DFT results

## AlLa3P (space group Pm-3m, cubic)
PBEsol results
Poisson's ratio (Hill average): 0.268
longitudinal speed of sound in a polycrystal: 4.368 km/s
transverse speed of sound in a polycrystal: 2.460 km/s
elastic Debye temperature: 253.0 K

## AuCu3-type ScIn3 (space group Pm-3m)
r2SCAN+rVV10 results
Poisson's ratio (Hill average): 0.320
longitudinal speed of sound in a polycrystal: 3.799 km/s
transverse speed of sound in a polycrystal: 1.955 km/s
elastic Debye temperature: 231.1 K